Crystal & Case & Method & Remark & Minimum O–H bond length [angstrom] & Maximum O–H bond length [angstrom] & Bond distance R(O–Hf) [angstrom] & Length of the hydrogen bond donated to oxygen, measured between H and the acceptor [angstrom] & Length of the hydrogen bond donated to chlorine, measured between H and the acceptor [angstrom] \\
\hline
amorphous HfO$_{2}$ with 6.7 OH groups/nm² & surface O atom (bonded to 2 H and Hf; donating an H bond to Cl, donating an H bond to O; 1.1 Å below the adsorbate-free surface's top heavy atom) beside intact adsorbed MoOCl4, 0.84 nm⁻² coverage & r2SCAN+rVV10 & one small patch, and a learned potential made the glass; at best metastable, as a reacted form is lower; a bond of the surface opens & 0.99 & 1.01 & 2.13 & 1.61 & 1.96 \\